Compound & System & Theory & Remark & Result \\
\hline
bare Ru(0001) & reaction HfCl4 → HfCl3* + Cl* at a full inhibitor layer of hexanethiol (bound by HexSH → C6H13S* + ½ H2; 5.7 per nm²), less one molecule per cell,, 1.57 nm² cell & rev-vdW-DF2//r2SCAN+rVV10 & not checked against measurements; the inhibitors move aside, over an unknown barrier & ΔE, separated reactants → adsorbed products -0.79 eV \\
the reaction MoOF4* → MoF4* + O* on Mo(110) & - & rev-vdW-DF2 & this method puts whole depositions too far uphill & reaction energy with each species adsorbed separately -0.93 eV \\
a-SiO₂ with a surface OH coverage of 4.1 per nm² & reaction O-H* + RuO4 → O-RuO3(OH)* at a full inhibitor layer of trimethoxy(phenyl)silane (bound by SiPh(OMe)3 + H* → SiC8H11O2* + CH4O; 2.1 per nm²), 1.45 nm² cell & HSE06-D3(BJ)//r2SCAN+rVV10 & not checked against measurements; its electronic state is in doubt; one patch of a glass that a learned potential made; the slab has a lower form & ΔE, separated reactants → adsorbed products 0.90 eV \\